Calculated properties

Task: estimate the DFT-PBEsol result for SrAu2GaAl (I-4m2) (on the lattice of SrPt2GaAl).
Answer: DOS near EF (about ±0.2 eV) 0.469 states/eV per atom

Q: What does AM05 give for GaNb3N (Cmcm)?
A: The DOS near EF (about ±0.2 eV) is 0.492 states/eV per atom.